DFT results

Calculations on a free-standing (111) slab of monoclinic (P21/c) ZrO2 with 6 cation layers (without passivation, 1 La at Zr sites and 1 H interstitials per 49 Å² cell, dopants in the second cation layer) with r²SCAN+rVV10 (remark: not checked against measurements) yield a solution energy E_sol referenced to h-La2O3, H2O and m-ZrO2 of -0.124 eV per La and a change in E_vac(dopant side) − E_vac(far side) due to doping of 0.02 eV.